Computed values

We ran LDA on a P-on-O substitution (PO) (site 2 of 3) in CaSeO3 (calcium selenite) (space group P2_1/c) (1 in every 24 substituted) (remark: doubtful: it includes the strain energy of another functional's geometry) and found that its ΔE_sub is 6.2 eV.
We ran r2SCAN on a (100)-oriented TaNb2Si2 surface (space group P4/mbm) (film thickness 10.0 Å) and found that its avg. NN distance r_NN is 2.534 angstrom, its vertical distance between the film's topmost and bottommost nuclei is 8.580 angstrom and its closest atom–atom distance is 2.415 angstrom.